Computed values

initially bare α-quartz SiO2(0001), closed by siloxane bridges, after adsorbing 1.4 HF per nm², reaction HF(g) → HF(surface, split or whole), 1.44 nm² cell by r2SCAN+rVV10 (remark: not checked against measurements; a rebuilt layer, which a real surface needn't reach) → mean reaction energy between zero coverage and this coverage -1.39 eV, mean reaction energy between 0.7 nm⁻² and this coverage -1.37 eV
polar orthorhombic (Pca21) HfO₂ with Ba on 3.12% of the cation sites and compensating vacancies on 1.56% of the O sites, -1% biaxial strain relative to the polar phase's (111) plane, lowest-energy orientation for this phase, one Hf₃₁BaO₆₃ SQS cell by HSE06 on r2SCAN+rVV10 geometries (remark: not checked against measurements) → total energy difference with respect to the Pca2_1 ferroelectric film 0.0 meV per formula unit
amorphous indium-gallium oxide (1:1 In:Ga), O atom (bonded to 1 In and 2 Ga; to 2 In and 2 Ga without the defect; 3.54 Å from the defect) at an O vacancy holding two H (charge 0; as two H on metals; the missing O was bonded to 1 In and 2 Ga; nearest metals Ga at 1.8 Å, In at 2.1 Å, Ga at 2.9 Å, Ga at 3.0 Å and Ga at 3.3 Å) by r²SCAN (remark: not checked against measurements; a learned potential made the glass; includes a lasting rearrangement of the glass; with the core hole its sign may differ) → initial-state ΔBE(O 1s) vs. the O mean in the defect-free film -0.35 eV, initial-state chemical shift of the O 1s XPS binding energy from the same atom's defect-free value -0.28 eV
In₂O₃ with an amorphous structure, In atom (bonded to 5 O at 2.04 to 2.22 Å) (the higher in coupling of 2 such), sample 1, generated by quenching, no defect introduced by HSE06 on r2SCAN geometries (remark: such values missed their lab check, which had only other elements; a learned potential made the glass) → indium-115 quadrupolar coupling C_Q 186 MHz
gas-phase negative ion formation via e⁻ + BOCl → BO + Cl⁻ by B2GP-PLYP-D3(BJ)//ωB97X-D3(BJ) (remark: not checked against measurements) → thermodynamic energy threshold E_thr at 0 K 1.59 eV
amorphous indium-zinc oxide (1:2 In:Zn), H atom (neighbours Zn at 1.60 Å (which has 3 O), In at 1.96 Å (5 O); nearest O at 2.39 and 2.46 Å) at interstitial H (charge -1; as H on metal; nearest metals Zn at 1.6 Å, In at 2.0 Å, Zn at 2.3 Å, Zn at 2.8 Å and In at 3.3 Å) by r²SCAN (remark: such values missed their lab check, which had only other elements; a learned potential made the glass; usually not the lowest form at this charge) → electric quadrupole coupling constant C_Q of the ²H nucleus 0.065 MHz, quadrupolar asymmetry 0.36
gas-phase reaction GeH3(SH) → GeH2 + H2S by PBE0-D3(BJ) → magnitude of the imaginary frequency at the transition state 962 1/cm, internuclear distance of the partially broken Ge-H bond in the activated complex 1.641 Å, internuclear distance of the partially broken Ge-S bond in the activated complex 2.532 Å, forming S-H bond length in the transition state 1.709 Å
TiSi (space group No. 62), freestanding 0.73 nm (010) film, thickness 4 ML, temperature 300 K, current direction [001] by PBEsol on rescaled r2SCAN geometries (remark: not checked against measurements) → ballistic conductance per unit width at E − EF = -0.2 eV 3.45 G₀/nm, ballistic conductance per unit width at E − EF = -0.1 eV 3.53 G₀/nm, ballistic conductance per unit width at E − EF = +0.1 eV 3.66 G₀/nm, ballistic conductance per unit width at E − EF = +0.2 eV 4.18 G₀/nm
chromium atom replacing molybdenum in a free-standing 2H-MoSe₂ monolayer by rev-vdW-DF2 (remark: its spin or shape changed in this method; not checked against measurements) → E_form (neutral) relative to body-centered cubic Cr and Mo 0.72 eV
amorphous In-Ga-Zn oxide (In:Ga:Zn = 3:1:1), In atom (bonded to 5 O; 2.69 Å from the defect) at interstitial H (charge -1; as H on metal; nearest metals In at 1.9 Å, In at 2.0 Å, In at 2.7 Å, Zn at 2.9 Å and In at 3.2 Å) by HSE06 on r2SCAN geometries (remark: such values missed their lab check, which had only other elements; a learned potential made the glass; usually not the lowest form at this charge; includes a lasting rearrangement of the glass) → indium-115 quadrupolar coupling C_Q 228 MHz
gas-phase dissociation nBu⁻ → 1-C4H8 + H⁻, parent molecule: butyl radical by ωB97M-V//ωB97X-D3(BJ) (remark: not checked against measurements; the ion is at best metastable) → dissociation energy at 0 K 0.61 eV
single Ga atom on S-deficient freestanding monolayer 1T-PtS₂, one S atom removed from the top surface by r2SCAN+rVV10 (remark: this method missed its lab check; may not be converged; a lower state that displaces an atom of the sheet isn't counted) → E_sheet + E_free atom − E_sheet+atom at the most stable site 3.25 eV, most favourable site energy per Ga atom relative to bulk Ga -0.21 eV, energy at the global minimum site vs. adatom on the pristine sheet -1.44 eV